Simulation summary

Compound; Space group; System; Functional; Remark; Result
InGaTe; P3m1; (11-20) surface, 6.2 Å film; HSE; -; density of states within about 0.2 eV of the Fermi level 0.129 states/eV per atom
PdZrSb2; -; (100) film, about 8 Å thick (on the ordered crystal's own axes), with Bi for the outermost Sb; mBEEF; doubtful; density of states within about 0.2 eV of the Fermi level 0.651 states/eV per atom
Zr3N2; R3m; (11-20) surface, 8.0 Å film; HSE; -; density of states within about 0.2 eV of the Fermi level 0.454 states/eV per atom
Zr5Se4; I4/m; -; HISS; -; density of states within about 0.2 eV of the Fermi level 0.518 states/eV per atom
PdCuSn; I4/mmm; (001) surface, 20.3 Å film; GGA-PBEsol; doubtful; density of states within about 0.2 eV of the Fermi level 0.440 states/eV per atom
BaCaZnIn; F-43m; (110) surface, 8.3 Å film; r²SCAN; -; density of states within about 0.2 eV of the Fermi level 0.789 states/eV per atom
Ba2ScO4; I4/mmm; -; r²SCAN; -; density of states within about 0.2 eV of the Fermi level 1.151 states/eV per atom
Cu1 Ti1 Zr2(110) surface; P4/mmm; 8.7 Å thin film; HSE; -; density of states within about 0.2 eV of the Fermi level 0.827 states/eV per atom
Ag1 Cu1(110) surface; P4/mmm; 8.2 Å thin film; r²SCAN; doubtful; density of states within about 0.2 eV of the Fermi level 0.319 states/eV per atom
Al2 Pt1; -; (311)-oriented film, t ≈ 7 Å, outermost Al atoms replaced with Ni; WC; -; density of states within about 0.2 eV of the Fermi level 0.427 states/eV per atom
As1 Fe2 Ni1; I4/mmm; -; BLYP; -; "density of states within about 0.2 eV of the Fermi level 0.719 states/eV per atom; mean Fermi velocity 2.943 10⁵ m/s; spin polarisation near the Fermi level -14.12 %; largest spin moment on one atom 2.468 μB"
In1 Ru4 Sc5(101) surface; P4/mmm; 6.3 Å thin film; vdW-DF2; doubtful; density of states within about 0.2 eV of the Fermi level 0.758 states/eV per atom
Ga3 Ti2(110) surface; P4/m; 8.8 Å thin film; HSE; -; density of states within about 0.2 eV of the Fermi level 0.496 states/eV per atom
L12 ZrPt3; Pm-3m; (111) surface, 6.9 Å film; r²SCAN; -; density of states within about 0.2 eV of the Fermi level 0.620 states/eV per atom
S2 Sc3 Se1(001) surface; Immm; 16.7 Å thin film; DFT-LDA; -; density of states within about 0.2 eV of the Fermi level 0.672 states/eV per atom
Ga1 Pd1 Ru2 Sc4(11-20) surface; R-3m; 4.5 Å thin film; r²SCAN; -; density of states within about 0.2 eV of the Fermi level 0.763 states/eV per atom